Computed values

compound & space group & case & theory & remark & result \\
\hline
Fe$_{2}$AlSi & #221 & neutral Si on the Al site (8-fold site), 32-atom simulation cell & PBEsol+DMFT & - & largest persistent d-electron local moment in the paramagnet 0.213 μ_B; largest instantaneous d-shell magnetic moment 1.595 μ_B \\
hexagonal Ni$_{3}$N & - & - & PBEsol+DMFT & - & largest persistent d-electron local moment in the paramagnet 0.095 μ_B; largest instantaneous d-shell magnetic moment 1.072 μ_B \\
Zr$_{2}$Ta$_{4}$C$_{5}$Si & #6 & Ta-site Nb (6-fold site), on 1 of 8 sublattice sites & PBEsol+DMFT & - & largest persistent d-electron local moment in the paramagnet 0.000 μ_B; largest instantaneous d-shell magnetic moment 1.665 μ_B \\
SrCuS$_{2}$(001) surface & #63 & 4.5 Å thick & PBEsol+DMFT & - & largest persistent d-electron local moment in the paramagnet 0.000 μ_B; largest instantaneous d-shell magnetic moment 0.491 μ_B \\
CaCu$_{7}$O$_{12}$ & #204 & neutral Cu monovacancy (6-fold site), 40-atom simulation cell & PBEsol+DMFT & - & largest persistent d-electron local moment in the paramagnet 0.128 μ_B; largest instantaneous d-shell magnetic moment 0.991 μ_B \\
MoVSe$_{4}$ & #51 & neutral Se on the vanadium site, 24-atom simulation cell & PBEsol+DMFT & - & largest persistent d-electron local moment in the paramagnet 0.560 μ_B; largest instantaneous d-shell magnetic moment 1.892 μ_B \\
KVF$_{2}$Cl$_{2}$ & #123 & - & PBEsol+DMFT & - & largest persistent d-electron local moment in the paramagnet 1.981 μ_B; largest instantaneous d-shell magnetic moment 2.133 μ_B \\
Y$_{2}$Ni$_{2}$O$_{7}$ & #227 & O-site N (next to 2 Ni), on 1 of 28 sublattice sites & PBEsol+DMFT & - & largest persistent d-electron local moment in the paramagnet 0.134 μ_B; largest instantaneous d-shell magnetic moment 1.241 μ_B \\
Nb4N5 & I4/m & P substituting for N (4-fold site), 20% P & PBEsol+DMFT & - & largest persistent d-electron local moment in the paramagnet 0.048 μ_B; largest instantaneous d-shell magnetic moment 1.605 μ_B \\
HfVO$_{4}$(001) surface & #14 & 14.6 Å thick & PBEsol+DMFT & - & largest persistent d-electron local moment in the paramagnet 1.953 μ_B; largest instantaneous d-shell magnetic moment 2.187 μ_B \\
TaMnGe(10-10) surface & #189 & 5.6 Å thick & PBEsol+DMFT & - & largest persistent d-electron local moment in the paramagnet 2.412 μ_B; largest instantaneous d-shell magnetic moment 2.927 μ_B \\
LaNiO$_{3}$ & #74 & Ni-site Zn, on 1 of 8 sublattice sites & PBEsol+DMFT & - & largest persistent d-electron local moment in the paramagnet 1.525 μ_B; largest instantaneous d-shell magnetic moment 1.703 μ_B \\
Zr$_{3}$RuO(110) surface & #63 & 6.3 Å thick & PBEsol+DMFT & - & largest persistent d-electron local moment in the paramagnet 0.050 μ_B; largest instantaneous d-shell magnetic moment 1.516 μ_B; QP mass enhancement 1.028 \\
alpha-NiMoO4 & C2/m & Se substituting for Mo (site 2 of 2), 1 in 4 & PBEsol+DMFT & - & largest persistent d-electron local moment in the paramagnet 1.848 μ_B; largest instantaneous d-shell magnetic moment 1.897 μ_B \\
MnFeIrAl & #160 & Fe-site Zn, on 1 of 8 sublattice sites & PBEsol+DMFT & - & largest persistent d-electron local moment in the paramagnet 3.131 μ_B; largest instantaneous d-shell magnetic moment 3.380 μ_B \\
Hf$_{2}$VZn & #123 & - & PBEsol+DMFT & - & largest persistent d-electron local moment in the paramagnet 1.280 μ_B; largest instantaneous d-shell magnetic moment 2.207 μ_B; QP mass enhancement 1.973 \\
vacancy-ordered double perovskite K$_{2}$RuBr$_{6}$ & - & Br-site Cl, on 1 of 24 sublattice sites & PBEsol+DMFT & - & largest persistent d-electron local moment in the paramagnet 1.775 μ_B; largest instantaneous d-shell magnetic moment 2.161 μ_B \\
Sr$_{2}$FeTaO$_{6}$(010) surface & #14 & 8.4 Å thick & PBEsol+DMFT & not the ground state & largest persistent d-electron local moment in the paramagnet 4.710 μ_B; largest instantaneous d-shell magnetic moment 4.738 μ_B \\
Ru$_{3}$Co$_{2}$Cu & #38 & - & PBEsol+DMFT & - & largest persistent d-electron local moment in the paramagnet 0.593 μ_B; largest instantaneous d-shell magnetic moment 1.602 μ_B; QP mass enhancement 1.646 \\
L12 Fe$_{3}$Ge & - & - & PBEsol+DMFT & - & largest persistent d-electron local moment in the paramagnet 1.766 μ_B; largest instantaneous d-shell magnetic moment 2.315 μ_B \\
LiNbO3-type ZnTiO$_{3}$ & - & Zn-site Mn, doped with 12.5% manganese & PBEsol+DMFT & - & largest persistent d-electron local moment in the paramagnet 4.775 μ_B; largest instantaneous d-shell magnetic moment 4.798 μ_B \\
SrMnNiAs2 & I-4m2 & - & PBEsol+DMFT & - & largest persistent d-electron local moment in the paramagnet 2.995 μ_B; largest instantaneous d-shell magnetic moment 3.305 μ_B \\
monoclinic CrScNa$_{2}$Se$_{4}$ & P2/m & selenium-site arsenic (next to 1 Cr, 3 Na and 2 Sc), 1 in 16 & PBEsol+DMFT & - & largest persistent d-electron local moment in the paramagnet 3.294 μ_B; largest instantaneous d-shell magnetic moment 3.488 μ_B \\
TaV$_{3}$Pt$_{8}$Ni$_{4}$ & #23 & - & PBEsol+DMFT & - & largest persistent d-electron local moment in the paramagnet 0.522 μ_B; largest instantaneous d-shell magnetic moment 1.960 μ_B; QP mass enhancement 1.462 \\
FePtCu & #44 & neutral Cu monovacancy, 27-atom simulation cell & PBEsol+DMFT & - & largest persistent d-electron local moment in the paramagnet 2.751 μ_B; largest instantaneous d-shell magnetic moment 2.916 μ_B \\
MnCl$_{2}$Br$_{2}$ & #2 & neutral Cl monovacancy, 30-atom simulation cell & PBEsol+DMFT & - & largest persistent d-electron local moment in the paramagnet 4.140 μ_B; largest instantaneous d-shell magnetic moment 4.238 μ_B \\
CaNbIr$_{2}$Al(100) surface & #119 & 6.2 Å thick & PBEsol+DMFT & - & largest persistent d-electron local moment in the paramagnet 0.399 μ_B; largest instantaneous d-shell magnetic moment 1.796 μ_B; QP mass enhancement 1.193 \\
La$_{2}$NiTiO$_{6}$(11-20) surface & #148 & 5.6 Å thick & PBEsol+DMFT & not the ground state & largest persistent d-electron local moment in the paramagnet 1.849 μ_B; largest instantaneous d-shell magnetic moment 1.899 μ_B \\
ZnCrAlS$_{4}$ & #74 & neutral S monovacancy (next to 1 Al, 2 Cr and 1 Zn), 28-atom simulation cell & PBEsol+DMFT & - & largest persistent d-electron local moment in the paramagnet 3.334 μ_B; largest instantaneous d-shell magnetic moment 3.527 μ_B \\
D019 Ni$_{3}$Sn & - & - & PBEsol+DMFT & - & largest persistent d-electron local moment in the paramagnet 0.092 μ_B; largest instantaneous d-shell magnetic moment 0.985 μ_B; QP mass enhancement 1.508 \\
HfMn$_{6}$Sn$_{6}$(10-11) surface & #191 & 4.1 Å thick & PBEsol+DMFT & - & largest persistent d-electron local moment in the paramagnet 3.484 μ_B; largest instantaneous d-shell magnetic moment 3.640 μ_B \\
CoCuAl$_{4}$ & #156 & - & PBEsol+DMFT & - & largest persistent d-electron local moment in the paramagnet 0.343 μ_B; largest instantaneous d-shell magnetic moment 1.377 μ_B \\